According to r2SCAN meta-GGA, barium platinum titanium oxide (Ba₆PtTi₅O₁₈) (space group No. 156) has a total magnetic moment per atom of 0.00 μ_B/atom.
According to r2SCAN+rVV10, barium indium oxide (Ba₃In₂O₆) (space group No. 139) has an elongation of the equilibrium crystal habit of 1, a degree of flatness of the equilibrium particle shape of 1.1, an area fraction of the dominant facet family in the Wulff shape of 45 %, a Wulff-averaged surface energy of 0.94 J m⁻², an E_f of a 5 nm nanoparticle of -2.348 eV atom⁻¹ and an equilibrium crystal shape (ECS) sphericity Ψ of 0.915.
According to r2SCAN+rVV10, against HSE06's band edges, boron substituting for carbon (B_C) in C3 K1 N3 O4 (space group No. 15) has a dopant acceptor level above the VBM of 2.57 eV and a distance of the deepest charge transition level from the closer band edge of 1.75 eV.
According to r2SCAN meta-GGA, KAgIn (space group P21/m) has a total magnetic moment per atom of 0.00 μ_B/atom.
According to r2SCAN meta-GGA, chromium niobium oxide (Cr₂NbO₆) (space group No. 136) has a D_calc of 5.23 g/cm^3, an E_hull (compound itself excluded from the hull) of 17 meV/atom, an atomization energy per atom of 5.91 eV atom⁻¹ and a total density of states (TDOS) at E_F of 0.22 per eV per atom.
According to the study of a defect in DD-RSH-CAM (in r2SCAN's lattice), Li on Pb's site in Pb8Zr5Ti3O24 (space group Pm) has a donor ionisation energy E_C − E_D calculated with DD-RSH-CAM of 3.32 eV, a DD-RSH-CAM acceptor ionisation energy of the defect, measured from the valence band edge of 0.79 eV and a min(E_T − E_V, E_C − E_T) for the deepest defect level in DD-RSH-CAM of 0.79 eV.
At the r2SCAN meta-GGA level, SrNiAl₂ intermetallic (space group No. 63) shows a shear modulus of 40 GPa and a Young's modulus E of 99 GPa.
According to RPBE, a (10-1) slab of copper cobalt oxide (Cu₂CoO₅) (space group No. 15) (remark: on (10−1), nearest to O) has a RPBE activation energy for H₂ dissociation from the gas phase of 0.536 eV and an E_TS for H₂ dissociation in RPBE of 0.54 eV.